Q: What does transition-state theory on r2SCAN+rVV10 (no better than guessing on published processes) give for the initial uptake of bis(cyclopentadienyl)ruthenium after the inhibitor trimethoxy(propyl)silane (100 Pa; a full layer wherever it stays) on Ru(0001) (bare) versus SiOCH, represented by methylated amorphous SiO2 with 2.8 Si–CH3 and 1.4 OH per nm² (precursor supplied at 10 Pa) (remark: this method missed its lab check on sticking probabilities; first steps on ideal surfaces, not a film's selectivity; one patch of a glass that a learned potential made; the slab may have a lower form; this approach missed its lab check on selectivity; uptake on Ru(0001) may be too high; uptake on SiOCH may be too low)?
A: The base-10 logarithm of the uptake rate on Ru(0001) relative to SiOCH at 150 °C is 18.1, the base-10 logarithm of the uptake rate on Ru(0001) relative to SiOCH at 250 °C is 13.7 and the base-10 logarithm of the uptake rate on Ru(0001) relative to SiOCH at 350 °C is 10.8.